1. Zr6PdGe2 in P-62m: DFT (r2SCAN) unscreened plasma energy of free electrons 3.06 eV, least unscreened plasma energy over polarisations 2.12 eV, lowest plasmon 16.04 eV, plasmonic quality −ε1/ε2 at 633 nm 0.03, sunlight absorbed by an opaque piece 42 %, daylight through a 10 nm film 22 %
2. Rh2Ga3 in I4/mmm: DFT (r2SCAN) unscreened plasma energy of free electrons 4.12 eV, least unscreened plasma energy over polarisations 2.56 eV, lowest plasmon 18.18 eV, sunlight absorbed by an opaque piece 46 %, daylight through a 10 nm film 32 %, width of hyperbolic range 0.00 eV
3. Au8Ga2Si in C2/m: DFT (r2SCAN) unscreened plasma energy of free electrons 5.43 eV, least unscreened plasma energy over polarisations 5.14 eV, plasmonic quality −ε1/ε2 at 633 nm 0.85, sunlight absorbed by an opaque piece 26 %, daylight through a 10 nm film 19 %, width of hyperbolic range 0.00 eV
4. Ag4Zn8Ge in Pmm2: DFT (r2SCAN) unscreened plasma energy of free electrons 6.66 eV, least unscreened plasma energy over polarisations 5.34 eV, lowest plasmon 10.70 eV, plasmonic quality −ε1/ε2 at 633 nm 1.0, sunlight absorbed by an opaque piece 21 %, daylight through a 10 nm film 21 %
5. TbFe4P12 in Im-3: DFT (r2SCAN) unscreened plasma energy of free electrons 1.58 eV, lowest plasmon 21.68 eV, sunlight absorbed by an opaque piece 57 %, daylight through a 10 nm film 24 %, mean interband ε2 from 800 to 2500 nm 4.6
6. Ca2Cu5Zn5 in Pmmm: DFT (r2SCAN) unscreened plasma energy of free electrons 6.72 eV, least unscreened plasma energy over polarisations 5.94 eV, lowest plasmon 11.90 eV, plasmonic quality −ε1/ε2 at 633 nm 2.4, sunlight absorbed by an opaque piece 20 %, daylight through a 10 nm film 47 %
7. ScIr6Ga5 in Immm: DFT (r2SCAN) unscreened plasma energy of free electrons 3.38 eV, least unscreened plasma energy over polarisations 3.06 eV, lowest plasmon 19.82 eV, sunlight absorbed by an opaque piece 50 %, daylight through a 10 nm film 28 %, width of hyperbolic range 0.00 eV
8. Hf3Cu2Al4 in C2/m: DFT (r2SCAN) unscreened plasma energy of free electrons 3.80 eV, least unscreened plasma energy over polarisations 2.95 eV, lowest plasmon 16.59 eV, sunlight absorbed by an opaque piece 48 %, daylight through a 10 nm film 29 %, width of hyperbolic range 0.00 eV
9. ordered TaW0.5Mo0.5 in Fm-3m: DFT (r2SCAN) unscreened plasma energy of free electrons 7.95 eV, lowest plasmon 15.03 eV, plasmonic quality −ε1/ε2 at 633 nm 0.18, sunlight absorbed by an opaque piece 34 %, daylight through a 10 nm film 27 %, mean interband ε2 from 800 to 2500 nm 26
10. ThRh2Si2 in I4/mmm: DFT (r2SCAN) unscreened plasma energy of free electrons 4.12 eV, least unscreened plasma energy over polarisations 3.53 eV, lowest plasmon 16.58 eV, sunlight absorbed by an opaque piece 46 %, daylight through a 10 nm film 30 %, width of hyperbolic range 0.00 eV
11. DyAl2Si2 in P-3m1: DFT (r2SCAN) unscreened plasma energy of free electrons 4.76 eV, least unscreened plasma energy over polarisations 1.68 eV, lowest plasmon 15.65 eV, sunlight absorbed by an opaque piece 48 %, daylight through a 10 nm film 27 %, width of hyperbolic range 0.61 eV
12. Zr5AgBi3 in P63/mcm: DFT (r2SCAN) unscreened plasma energy of free electrons 2.68 eV, least unscreened plasma energy over polarisations 2.05 eV, lowest plasmon 16.26 eV, sunlight absorbed by an opaque piece 47 %, daylight through a 10 nm film 27 %, width of hyperbolic range 0.00 eV